Calculations on the reaction cyclo[C(CH2CH3)CH2CH2CHCH]* → EtCpH* + H* on Si-terminated NiSi2(111) (EtCpH: 1-ethylcyclopentadiene) with rev-vdW-DF2 (remark: this method missed its lab check; the barrier may be too low, as DFT didn't follow the whole path) yield an activation barrier from the adsorbed reactant of 1.17 eV.
Calculations on an isolated neutral He–Kr atom pair (pair energy minus the sum of the isolated-atom energies, lowest state found) with scalar-relativistic ωB97M-V (remark: the same calculation in r2SCAN missed its lab check on noble gases' repulsion below 80 eV) yield an interaction energy (1.3 Å apart) of 10.20 eV, an interaction energy (1.4 Å apart) of 7.447 eV, an interaction energy (1.5 Å apart) of 5.392 eV, an interaction energy (1.6 Å apart) of 3.876 eV, an interaction energy (1.8 Å apart) of 1.960 eV and an interaction energy (2 Å apart) of 0.964 eV.
With HSE06 (relaxed in HSE06), we obtain for N_O in a-InGaZnO4 (O site, original bond lengths 1.89 Å (Ga), 2.02 Å (Zn), 2.18 Å (In)) (remark: a learned potential made the glass; not checked against measurements, and a related check on crystals missed; one site in one model) a reaction energy of filling the O vacancy (negative if favourable) (from ½N2, charge 0 when empty and -1 when filled, Fermi level at the conduction band minimum) of -0.55 eV and a reaction energy of filling the O vacancy (negative if favourable) (from ½N2, charge +2 when empty and -1 when filled, Fermi level at the conduction band minimum) of -0.43 eV.
With ωB97M-V//r2SCAN+rVV10, we obtain for the etch reaction ZnCl2(s) + 2 C2H6(g) → Zn(C2H5)2(g) + 2 HCl(g) of ZnCl2 (bulk) (space group Pna21) (remark: only r2SCAN+rVV10 has a lab check's verdict) an overall reaction energy per atom removed of 4.88 eV.